Calculated properties

bare Cu(100), O atom (bonded to C; one of 4 alike) of intact adsorbed Mo(CO)6, coverage 0.99 per nm² by RPBE ΔSCF on r²SCAN+rVV10 geometries (remark: not checked against measurements; at best metastable, as a reacted form is lower) → core-level shift (CLS) of O 1s, after addition of the surface's pre-adsorption work function, with respect to O bound to C in the free hexacarbonylmolybdenum(0) molecule -2.53 eV
a-Al₂O₃/ML-MoS₂, O atom (bonded to 1 S at 1.51 Å and 1 Al at 1.94 Å with an angle of 146°; 0.0 Å from the defect's centre; 0.1 Å into the amorphous Al2O3 from the interface) at an O dangling bond (backed by two Al) (charge +1; 0.1 Å into the amorphous Al2O3 from the interface) in a stack by HSE06 ΔSCF on HSE06+D3(BJ) geometries (remark: atoms' shifts narrowly missed their lab check; one small model of the interface; includes a wider rearrangement of the stack; atoms move off their sites; the defect has rebonded away from its first site) → O 1s binding energy shift relative to the average inside the defect-free amorphous Al₂O₃ 1.12 eV
amorphous oxide with a metal composition of In:Ga:Zn = 2:1:1, O atom (neighbours Ga at 1.84 Å (which has 4 O), In at 2.15 Å (5 O), In at 2.16 Å (6 O); 3.11 Å from the defect) at an O vacancy with one H 2.1 Å away (charge -1; as H on metal; the missing O was bonded to 2 In and 1 Ga; the metals nearest to the vacant site are Ga at 1.5 Å, In at 1.7 Å, In at 2.3 Å, Ga at 3.8 Å and In at 3.9 Å) by HSE06 ΔSCF on r²SCAN geometries (remark: not checked against measurements; a learned potential made the glass; metals trap two of the electrons, and in HSE06 such forms are almost never as stable as charge +1; without the cell's charged background, about 0.2 eV higher per unit of positive charge) → O 1s core-level shift (CLS) from the mean O binding energy in the pristine film -0.23 eV
clean β-Si₃N₄(0001) slab, O atom (bonded to C, and to Si of the surface; one of 2 alike) of intact adsorbed CO2, coverage 0.67 per nm² by r²SCAN ΔSCF on r²SCAN+rVV10 geometries (remark: not checked against measurements; the surface is metastable, as it has a lower form) → chemical shift ΔEb of the oxygen 1s binding energy relative to oxygen bonded to carbon in CO₂ vapour -2.41 eV, initial-state contribution to the oxygen 1s chemical shift from oxygen bonded to carbon in CO₂ vapour 0.27 eV, final-state relaxation contribution to the O 1s chemical shift from oxygen bonded to carbon in the free CO₂ molecule -2.68 eV
clean Pt(111), O atom (bonded to Mo, and to Pt of the surface) of intact adsorbed MoO2Cl2, coverage 0.94 per nm² by PBEsol ΔSCF on r²SCAN+rVV10 geometries (remark: not checked against measurements; partly dissociated, with a bond stretched by over 18%) → ΔBE(O 1s) vs. O bonded to Mo in MoO₂Cl₂(g) (adsorbate-free surface work function Φ added) -2.63 eV
all-amorphous Al₂O₃-on-InGaZn₄O₇ stack, O atom (bonded to 1 W at 1.81 Å and 1 Zn at 1.98 Å with an angle of 145°; bonded to the added W; 1.4 Å into the amorphous InGaZn4O7 from the interface) at W on Zn's site with added H (charge +5; 1.9 Å into the amorphous InGaZn4O7 from the interface) in a stack by HSE06 ΔSCF (remark: atoms' shifts narrowly missed their lab check; one small model of the interface; includes a wider rearrangement of the stack; an unsure alignment) → O 1s binding energy shift relative to the average inside the defect-free amorphous InGaZn₄O₇ 1.24 eV
amorphous In2O3, O atom (neighbours In at 2.07 Å (which has 4 O), In at 2.14 Å (5 O), In at 2.19 Å (6 O), In at 2.25 Å (5 O); 2.76 Å from the defect) at interstitial H (charge -1; as H on metal; nearest metals In at 1.9 Å, In at 2.8 Å, In at 2.8 Å, In at 3.1 Å and In at 3.5 Å) by HSE06 ΔSCF on r²SCAN geometries (remark: not checked against measurements; a learned potential made the glass; usually not the lowest form at this charge; without the cell's charged background, about 0.2 eV higher per unit of positive charge) → O 1s core-level shift (CLS) from the mean O binding energy in the pristine film 0.35 eV
amorphous ZrO2 between Pt(111) electrodes, O atom (bonded to 3 Zr at 2.10 to 2.17 Å; 3.0 Å into the amorphous ZrO2 from the electrode's outer plane) in a stack by r²SCAN ΔSCF (remark: atoms' shifts narrowly missed their lab check; one small model of the interface; the shift's zero is unsure by a few tenths of an eV) → ΔEB(O 1s) relative to the a-ZrO₂ average taken 3–5.5 Å from the metal electrode 0.24 eV